HSE06@PBE predicts that monoclinic ZrGeSiO₆ (P2) has a theoretical band-gap energy of 6.4 eV.
SCAN predicts that SnZn2SeTe2 (Cm) (remark: doubtful: it includes the strain energy of another functional's geometry) has an enthalpy of formation of -0.3 eV/atom.
PBE predicts that MoFeB8 (C2/m) has an enthalpy of formation of -0.1 eV/atom.
PBEsol predicts that hexagonal SnC (P6₃mc) has an effective mass of electrons of 0.08 m0.
r2SCAN predicts that orthorhombic TiVGe₄ (F222) (+1% uniaxial strain along [010]) has a V/N of 15 Å³ per atom.
LDA gives monoclinic BiVS₄ (P2/m) an electronic DOS in a window of about ±0.2 eV centered on the Fermi energy of 0.367 states/eV per atom and a largest single-site spin moment (m_max) of 0.000 Bohr magnetons.
WC predicts that orthorhombic MgTi₂O₅ (Cmc2₁) (remark: doubtful: it includes the strain energy of another functional's geometry) has an energy difference ΔE with respect to the Cmcm phase of 22.58 meV atom⁻¹.
PBEsol predicts that monoclinic GaAlSe₃ (Cm) has a reciprocal of the direction-averaged inverse hole effective mass of 0.747 m0.
MACE-MPA-0 (machine-learned potential) gives tetragonal Nb₂CuCo (P4/mmm) an enthalpy of formation of 0.0 eV/atom.
LDA predicts that rhombohedral ZrTi₆N₇ (R-3m) (at 10 GPa) has an electronic DOS in a window of about ±0.4 eV centered on the Fermi energy of 0.398 states/eV per atom.
LDA predicts that rock-salt HfB (Fm-3m) has a theoretical band-gap energy of 0.0 eV. In experiments on it, the band gap is 0 eV (cubic, a metal, no gap).
PBE gives trigonal ordered W₀.₂₅Mo₀.₇₅N (P-3m1) a frequency of the lowest Γ-point optical mode (negative values denote imaginary frequencies) of 88.09 1/cm.